First-principles data

formula, symmetry, case, method, remark, result
Al–F bond cleavage AlF* → Al* + F* on the Al/Rh-terminated (110) face of RhAl, -, -, RPBE//rev-vdW-DF2, -, activation barrier from the adsorbed reactant 1.73 eV; energy of the transition state relative to the gas-phase reactant -0.87 eV
rutile GeO2, P42/mnm, "As on Ge's site, in its lowest form at each charge", hybrid DFT (HSE06), not checked against measurements, "relaxation volume (charge +1, Fermi level at the valence band top) -0.8 Å³; relaxation volume (charge +1, Fermi level at the conduction band bottom) 7.7 Å³; slope of the formation energy with tensile biaxial strain in the (001) plane (charge +1, Fermi level at the valence band top) 2 meV/%; slope of the formation energy with tensile strain under uniaxial stress along [100] (charge +1, Fermi level at the valence band top) 0 meV/%"
HfF2 + Cl⁻ channel of DEA to gaseous HfF2Cl, -, -, ωB97M-V//ωB97X-D3(BJ), not checked against measurements; the spin-orbit correction may lower a closed shell slightly too much, thermochemical threshold energy at 0 K 1.41 eV
"Co(TMEDA)Cl2 + BH3 → CoH(TMEDA)Cl + BH2Cl (ligand exchange, gas phase)", -, tmeda: tetramethylethylenediamine, ωB97X-D3(BJ), -, reaction entropy at 298 K and 1 bar 25.0 J/(mol K); zero-point contribution to the reaction enthalpy -2.3 kJ/mol
a-Si3N4 with 4.3 NH2/nm² and 4.3 NH/nm², -, "Si atom (bonded to 2 H and 2 Cl, and to N of the surface) of intact adsorbed SiH2Cl2, θ = 0.86 nm⁻²", PBEsol ΔSCF on r2SCAN+rVV10 geometries, "its lab check passed, but had no case like this; one small patch, and a learned potential made the glass; the surface is metastable, as it has a lower form", "core-level Si 2p3/2 binding energy (from the vacuum level of the adsorbate-free surface, calibrated to one measured line) 105.74 eV; core-level Si 2p3/2 binding-energy shift (relative to the substrate's own line) 0.63 eV"
SiO2/Si0.75Ge0.25(110) system with the in-plane lattice parameter fixed to that of Si, -, "Si atom (bonded to 1 H at 1.65 Å, 3 Si at 2.33 to 2.34 Å and 1 Ge at 2.56 Å; bonded to the added H; 8.5 Å into the Si0.75Ge0.25 from the interface) at interstitial H (charge -1; 8.5 Å into the Si0.75Ge0.25 from the interface) in a stack", HSE06 ΔSCF, atoms' shifts narrowly missed their lab check; one small model of the interface; the frozen core made Si's shifts 12% too large in test molecules, core-level Si 2p binding-energy shift (relative to the same atom without the defect) -0.47 eV
Ti5CuSb3, No. 193, structure optimized with r2SCAN, PBEsol + Boltzmann transport with a constant mean free path, the same calculation in r2SCAN missed its lab check; so anisotropic that a polycrystal's value can lie far from the mean, apparent carrier density from the size of the mean Hall coefficient at 295 K 2.44 ×10²² cm⁻³; Hall mobility at 295 K per nm of mean free path 1.16 cm²/(V s)
"fluorinated α-Al2O3(0001), with 15.3 bridging F per nm², after adsorbing 1.5 HF per nm²", -, 1.37 nm² cell, r2SCAN+rVV10, "a rebuilt layer, which a real surface needn't reach", number of broken back bonds in the cell 5
"substrate-free HfO2 film 4 cation layers thick, cut parallel to the (100) plane of the non-polar Pbcn crystal", -, "indices based on a 4.9 × 5.7 × 5.2 Å unit cell, bare surfaces", one-shot HSE06 on r2SCAN+rVV10 orbitals and geometries, not checked against measurements, surface energy (mean of both faces) 1.95 J/m²; energy relative to the bulk monoclinic (P21/c) phase 967.5 meV per cation; energy of the crystal that it was cut from relative to the bulk monoclinic (P21/c) phase 65.4 meV per cation
Mo(110) with 0.9 O/nm² on the terrace, -, "etch step *MoO + *O → MoO2(g) (the Mo is an adatom, and takes O from the terrace), A = 1.12 nm² per surface cell", r2SCAN+rVV10, not checked against measurements; other bonds change too, "reaction energy (to the adsorbed products, before desorption) 0.12 eV"
gas-phase reaction Zr(OMe)4 → Zr(OMe)3 + OMe, -, -, PBE0-D3(BJ), not checked against measurements, bond dissociation enthalpy at 298 K 447.0 kJ/mol; reaction entropy at 298 K and 1 bar 185 J/(mol K)
gaseous Ni(OH)⁺, -, "triplet, cation of: hydroxonickel", ωB97X-D3(BJ), -, zero-point energy 0.319 eV
short-circuited Ti(0001)/HfO2(001)/Ti(0001) capacitor with a polar Pca2_1 film, -, "8 cation planes thick, hcp Ti strained to fit the film, abrupt single-domain model, polarization counted from cubic fluorite, planes counted from the interface that the polarization points away from", r2SCAN+rVV10, not checked against measurements, mean cation Bader charge in cation plane 1 2.17 e; mean cation Bader charge in cation plane 2 2.65 e; mean cation Bader charge in cation plane 3 2.66 e; mean cation Bader charge in cation plane 4 2.66 e; mean cation Bader charge in cation plane 5 2.66 e; mean cation Bader charge in cation plane 6 2.65 e
"SnO2:Mo (P42/mnm, 6.25% of the Sn sublattice, [Mo] = 1.7×10²¹ cm⁻³)", -, "periodic neutral impurities, r2SCAN lattice of the undoped host", DFT (r2SCAN), "the same calculation in HSE06 missed its lab check; dopant states pin the Fermi level, so the carrier count is an estimate", change from spin-orbit coupling in the optical effective mass (undoped host with as many electrons in rigid bands) 0.0 %
monoclinic ZrO2, -, "complex of Cl replacing O and F replacing O (Cl_O–F_O), lowest-energy configuration for each charge state", hybrid DFT (HSE06), not checked against measurements, "relaxation volume (charge +2, Fermi level at the valence band top) 5.3 Å³; relaxation volume (charge +2, Fermi level at the conduction band bottom) 4.1 Å³; slope of the formation energy with tensile biaxial strain in the (001) plane (charge +2, Fermi level at the valence band top) -189 meV/%; slope of the formation energy with tensile strain under uniaxial stress along [100] (charge +2, Fermi level at the valence band top) 43 meV/%"
single gas-phase pair of neutral As and Rb atoms, -, "lowest electronic state found, relative to the separated-atom limit", scalar-relativistic r2SCAN, not checked against measurements, interaction energy (0.3 Å apart) 7878.6 eV; interaction energy (0.35 Å apart) 5305.2 eV; interaction energy (0.4 Å apart) 3702.2 eV; interaction energy (0.45 Å apart) 2638.6 eV; interaction energy (0.5 Å apart) 1943.0 eV; interaction energy (0.6 Å apart) 1093.1 eV
"silanol-terminated SiO2 (α-cristobalite, (101) face) with 4.9 single ≡Si–OH sites per nm²", -, "surface O atom (bonded to H and Si, and to Al of the adsorbate; donating an H bond to O; level with the adsorbate-free surface's top heavy atom) beside intact adsorbed AlF3, θ = 0.61 nm⁻²", r2SCAN on r2SCAN+rVV10 geometries, -, "Bader charge of O (ground state) -1.53 e; Bader charge of O (with the core hole, counting its charge) -0.92 e"
gaseous TaPhF4, -, -, PBE0-D3(BJ), -, Ta-C distance (centre to ligand) 2.117 Å; shortest Ta-F distance (centre to ligand) 1.852 Å; longest Ta-F distance (centre to ligand) 1.877 Å; intrinsic atomic orbital charge on the central Ta 2.08 e; Bader charge on the central Ta 3.03 e
alpha-Ge, -, "Bi–vacancy pair (Bi_Ge–V_Ge), N↑ − N↓ equivalent to 1 μB at q = 0 and 2 μB at q = -1", HISS, the spin is unsure; such values missed their lab check, vertical emission energy if radiative (electron capture at charge 0) 0.59 eV; vertical photoionization energy (electron release from charge -1) 0.83 eV; vertical emission energy if radiative (hole capture at charge -1) 0.23 eV; vertical photoionization energy (hole release from charge 0) 0.48 eV
the Σ11 (113)[1-10] symmetric tilt grain boundary in fcc Cu, -, "pulled along its normal at 0 K with the lateral lattice held, 22-site bicrystal 2.5 Å across at its narrowest with boundaries 12 Å apart, 450 eV cutoff", DFT-PBEsol, not checked against measurements; usually a few % past an instability, ideal tensile strength (the highest normal stress) 23.7 GPa
the gas-phase dissociative electron attachment e⁻ + InClBr2 → InBr2⁻ + Cl, -, -, ωB97M-V//ωB97X-D3(BJ), not checked against measurements, thermochemical threshold energy at 0 K 0.36 eV
C, No. 227, K interstitial defect (K_i), DFT (r2SCAN), this charge state isn't settled, "distance from the K atom to its nearest neighbour, C (charge -1) 1.85 Å; distance from the K atom to its nearest neighbour, C (charge -2) 1.87 Å"
InGaZnO4 in the amorphous phase, -, "In atom (bonded to 5 O; 3.90 Å from the defect) at an O vacancy holding one H (charge -1; as H on metal; the missing O was bonded to 1 In, 1 Ga and 2 Zn; nearest metals Ga at 2.0 Å, In at 2.1 Å, Zn at 2.3 Å, Zn at 2.4 Å and In at 3.6 Å)", LAK on r2SCAN geometries, "such values missed their lab check, which had only other elements; a learned potential made the glass; it may ionize in a larger cell; metals trap two of the electrons, and in HSE06 such forms are almost never as stable as charge +1", quadrupole coupling C_Q of ¹¹⁵In 155 MHz
polar orthorhombic (Pca21) ZrO2 with Ba on 6.25% of the cation sites and compensating vacancies on 3.12% of the O sites, -, "cell relaxed to zero stress, single Zr30Ba2O62 SQS, lowest-energy polarization inversion path found with no imposed uniformity, 32 f.u.", HSE06 on r2SCAN+rVV10 geometries, -, calculated band gap (at the transition state) 5.26 eV
amorphous hydrogenated silicon carbonitride (a-SiCN:H) containing 39 at.% hydrogen (Si36N22C28H54 model), -, "reaction Si-CH3 + CH3OH → Si-OCH3 + CH4 of one molecule with one Si-CH3 bond, attack at the Si of one SiN1C3 unit, 1.87 Å bond taken as typical, leaving C attached to 3 H and 1 Si at 111°, 111° and 112° to this bond", r2SCAN+rVV10, the glass is a bond-switching model, "zero-point correction to the energy of the molecule beside the bond before it reacts (relative to the free gas and the empty glass) 0.07 eV; zero-point correction to the transition-state energy (relative to the free gas and the empty glass) -0.09 eV; zero-point correction to the reaction energy (from the free gas and the empty glass, with the by-product removed to the gas) -0.02 eV"
Rh, No. 225, "free-standing (100) slab, 1.14 nm thick,, slab of 6 atomic layers, ordered F adlayer (6.9 atoms/nm²) on the top surface", RPBE on rescaled r2SCAN geometries, this method missed its lab check on elements' work functions, work function (mean of the top and bottom faces) 5.60 eV
Ni2Si, No. 62, "random distribution of nickel vacancies, c = 12.0/100 per lattice site, or 18% relative to Ni sites only, static ions, directional average", r2SCAN + Kubo-Greenwood on PBEsol geometries, not checked against measurements, residual resistivity 82.8 μΩ cm; residual resistivity per defect concentration 6.9 μΩ cm per % of sites
zinc-blende SiGe, F-43m, "Fe on Si's site, an ordered alloy, net spin 4 μB at charge 0 and 5 μB at charge -1", HISS, "the spin is unsure; such barriers missed their lab check, and real ones can be far lower", Marcus capture barrier (hole capture at charge -1) 0.15 eV
amorphous Ta4N5 with one Ta atom replaced by Rh, -, site-averaged, DFT (r2SCAN), a learned potential made the glass, Bader charge of Rh -0.01 e; Bader volume of Rh 17.1 Å³; magnetic moment of Rh 0.0 μB; distance from Rh to its nearest atom 2.07 Å
diamond cubic Si, Fd-3m, "interstitial Al, charge +1, no free-carrier scattering, 1e20 defects/cm³", HSE06 (partly with r2SCAN force constants) + T-matrix and Boltzmann transport, "the same calculation in r2SCAN missed its lab check on dopants that give free carriers; from a small supercell, whose images affect the defect strongly", "lattice thermal conductivity at 300 K (with only the defect's force-constant change, as if it had no mass) 131 W/(m K)"
BCl(OSiH3) + Cl⁻ channel of DEA to gaseous BCl2(OSiH3), -, -, PBE0-D3(BJ)//ωB97X-D3(BJ), not checked against measurements, thermochemical threshold energy at 0 K 1.54 eV
"monolayer MoS2, with one top S in 16 missing", -, "etch step Br2(g) → Br (held as an anion, near the surface but with no covalent bond to it) + Br (on 3 Mo) (Br2 breaking its Br-Br bond), 1.40 nm² slab model", HSE06-D3(BJ)//r2SCAN+rVV10, not checked against measurements, reaction energy (from the separated reactants to the product) -2.41 eV